Simulation summary

[LDA] InNi4Y [F-43m, #216]: volume = 14 Å³ per atom
[r2SCAN+SOC] B6TaW2 [R-3m, #166], [11-20] axis strained uniaxially by -1.5%: volume = 9 Å³ per atom
[HSE06] Ti3Sn [Cmcm]: volume = 18 Å³ per atom
[PBEsol] BiO2Y2 [I4/mmm, #139]: volume = 20 Å³ per atom
[r²SCAN] La3RuZn2 [P4/mmm, #123]: volume = 25 Å³ per atom
[HSE03] BrClH2O2PbSr [Cm, #8]: volume = 19 Å³ per atom
[PET-OMAD-S (machine-learned potential)] PbHg4SeTe4 [R3m]: volume = 35 Å³ per atom
[PBEsol] Be3CdS2Te2 [Pm, #6]: volume = 21 Å³ per atom